DFT results

When the etch step *Zr + *OH + HCl(g) + H2O(g) → *Zr-Cl + H2O(g) + H2O(g) (HCl turning OH into H2O, with H2O as the proton's relay) on hydroxylated monoclinic ZrO2(-111), with 2.3 terminal OH, 2.3 bridging OH and 2.3 H2O per nm² (1.33 nm² cell) is calculated with r2SCAN+rVV10, the ZPVE correction to ΔE_coads of the two molecules in the pre-reaction state is 0.16 eV and the ΔE_ZPE (separated reactants → separated products) is 0.03 eV.
When the etch step (*N)2(*NH)SiF + HF(g) + NH3(g) → (*N)2SiF2···*NH2 + NH3(g) (HF adding across the Si-N back bond (to *NH), with NH3 as the proton's relay) on amorphous Si3N4 with surface concentrations [F] = 4.3 nm⁻² and [NH] = 4.3 nm⁻² (at the Si that starts bonded to F at 1.59, N at 1.69, N at 1.80 and N at 1.84 Å, 1.16 nm² cell) is calculated with r2SCAN+rVV10 (remark: one patch of a glass that a learned potential made; one site of one small amorphous model; the surface is metastable, as it has a lower form), the ZPVE correction to ΔE_coads of the two molecules in the pre-reaction state is 0.17 eV.